Simulation summary

crystal & symmetry & theory & result \\
\hline
LaSeF & P63/mmc & r2SCAN+SOC & valence-band spin-splitting energy 0.00 meV; linear spin-splitting coefficient for holes 0.00 eV Å; SOC-induced conduction-band spin splitting 0.00 meV; linear spin-splitting coefficient of the conduction band 0.00 eV Å \\
MgCd₂O₃ (magnesium cadmium oxide) & Cmc2₁, orthorhombic & r2SCAN+SOC & valence-band spin-splitting energy 0.00 meV; SOC-induced conduction-band spin splitting 0.00 meV \\
Y₅O₄(TeO₃)₂Cl₃ & C2/m, monoclinic & r2SCAN+SOC & valence-band spin-splitting energy 0.00 meV; linear spin-splitting coefficient for holes 0.00 eV Å; SOC-induced conduction-band spin splitting 0.00 meV; linear spin-splitting coefficient of the conduction band 0.00 eV Å \\
BaCu4Se3 & Cmcm & r2SCAN+SOC & valence-band spin-splitting energy 0.00 meV; linear spin-splitting coefficient for holes 0.00 eV Å; SOC-induced conduction-band spin splitting 0.00 meV; linear spin-splitting coefficient of the conduction band 0.00 eV Å \\
C₁₀H₁₅Br₂N₃Zn & P1̄, triclinic & r2SCAN+SOC & valence-band spin-splitting energy 0.00 meV; linear spin-splitting coefficient for holes 0.00 eV Å; SOC-induced conduction-band spin splitting 0.00 meV; linear spin-splitting coefficient of the conduction band 0.00 eV Å \\
Rb₄MgAs₂ (rubidium magnesium arsenide) & R3̄m, rhombohedral & r2SCAN+SOC & valence-band spin-splitting energy 0.00 meV; linear spin-splitting coefficient for holes 0.00 eV Å; SOC-induced conduction-band spin splitting 0.00 meV; linear spin-splitting coefficient of the conduction band 0.00 eV Å \\
CaLaAl₃O₇ (calcium lanthanum aluminum oxide) & Cmm2, orthorhombic & r2SCAN+SOC & valence-band spin-splitting energy 0.00 meV; SOC-induced conduction-band spin splitting 0.00 meV \\
Na₂ZrGeS₅ & Cmc2₁, orthorhombic & r2SCAN+SOC & valence-band spin-splitting energy 0.00 meV; SOC-induced conduction-band spin splitting 0.00 meV \\
C₁₄H₁₆N₂O₃S & Pc, monoclinic & r2SCAN+SOC & valence-band spin-splitting energy 0.00 meV; SOC-induced conduction-band spin splitting 0.00 meV \\
Na₄Cd₃(CO₃)₄(OH)₂ & P2₁/c, monoclinic & r2SCAN+SOC & valence-band spin-splitting energy 0.00 meV; linear spin-splitting coefficient for holes 0.00 eV Å; SOC-induced conduction-band spin splitting 0.00 meV; linear spin-splitting coefficient of the conduction band 0.00 eV Å \\
MgNbOsAl intermetallic & F4̄3m, cubic & r2SCAN+SOC & valence-band spin-splitting energy 16 meV; linear spin-splitting coefficient for holes 0.34 eV Å; SOC-induced conduction-band spin splitting 0.00 meV; linear spin-splitting coefficient of the conduction band 0.06 eV Å \\
magnesium potassium phosphate & P2₁/c, monoclinic & r2SCAN+SOC & valence-band spin-splitting energy 0.00 meV; linear spin-splitting coefficient for holes 0.00 eV Å; SOC-induced conduction-band spin splitting 0.00 meV; linear spin-splitting coefficient of the conduction band 0.00 eV Å \\
Rb₂KSn₂Cl₇ (rubidium potassium tin chloride) & C2/m, monoclinic & r2SCAN+SOC & valence-band spin-splitting energy 0.00 meV; linear spin-splitting coefficient for holes 0.00 eV Å; SOC-induced conduction-band spin splitting 0.00 meV; linear spin-splitting coefficient of the conduction band 0.00 eV Å \\
RbK5Cl6 & C2/m & r2SCAN+SOC & valence-band spin-splitting energy 0.00 meV; linear spin-splitting coefficient for holes 0.00 eV Å; SOC-induced conduction-band spin splitting 0.00 meV; linear spin-splitting coefficient of the conduction band 0.00 eV Å \\
La(SeO₃)F & P1̄, triclinic & r2SCAN+SOC & valence-band spin-splitting energy 0.00 meV; linear spin-splitting coefficient for holes 0.00 eV Å; SOC-induced conduction-band spin splitting 0.00 meV; linear spin-splitting coefficient of the conduction band 0.00 eV Å \\
alpha-platinic iodide & - & r2SCAN+SOC & valence-band spin-splitting energy 0.00 meV; linear spin-splitting coefficient for holes 0.00 eV Å; SOC-induced conduction-band spin splitting 0.00 meV; linear spin-splitting coefficient of the conduction band 0.00 eV Å \\
P₃N₃Br₃F₃ & Cmc2₁, orthorhombic & r2SCAN+SOC & valence-band spin-splitting energy 50 meV; linear spin-splitting coefficient for holes 0.18 eV Å; SOC-induced conduction-band spin splitting 0.00 meV \\
BaSbS₂F & P4/nmm, tetragonal & r2SCAN+SOC & valence-band spin-splitting energy 0.00 meV; linear spin-splitting coefficient for holes 0.00 eV Å; SOC-induced conduction-band spin splitting 0.00 meV; linear spin-splitting coefficient of the conduction band 0.00 eV Å \\
K3Cu3As2 & R-3m & r2SCAN+SOC & valence-band spin-splitting energy 0.00 meV; linear spin-splitting coefficient for holes 0.00 eV Å; SOC-induced conduction-band spin splitting 0.00 meV; linear spin-splitting coefficient of the conduction band 0.00 eV Å \\
C₁₀H₈FeN₄O₂ & P1̄, triclinic & r2SCAN+SOC & valence-band spin-splitting energy 0.00 meV; linear spin-splitting coefficient for holes 0.00 eV Å; SOC-induced conduction-band spin splitting 0.00 meV; linear spin-splitting coefficient of the conduction band 0.00 eV Å \\
C₈H₁₀O₈P₂U & P2₁/c, monoclinic & r2SCAN+SOC & valence-band spin-splitting energy 0.00 meV; linear spin-splitting coefficient for holes 0.00 eV Å; SOC-induced conduction-band spin splitting 0.00 meV; linear spin-splitting coefficient of the conduction band 0.00 eV Å \\
RbNa₃Au₂Sb₂ (rubidium sodium gold antimonide) & Pm, monoclinic & r2SCAN+SOC & valence-band spin-splitting energy 8 meV; linear spin-splitting coefficient for holes 0.24 eV Å; SOC-induced conduction-band spin splitting 11 meV; linear spin-splitting coefficient of the conduction band 0.77 eV Å \\
C10H12Br2O4 & P21/c & r2SCAN+SOC & valence-band spin-splitting energy 0.00 meV; linear spin-splitting coefficient for holes 0.00 eV Å; SOC-induced conduction-band spin splitting 0.00 meV; linear spin-splitting coefficient of the conduction band 0.00 eV Å \\
HfSnCl₆ (hafnium tin chloride) & P3̄1c, trigonal & r2SCAN+SOC & valence-band spin-splitting energy 0.00 meV; linear spin-splitting coefficient for holes 0.00 eV Å; SOC-induced conduction-band spin splitting 0.00 meV; linear spin-splitting coefficient of the conduction band 0.00 eV Å \\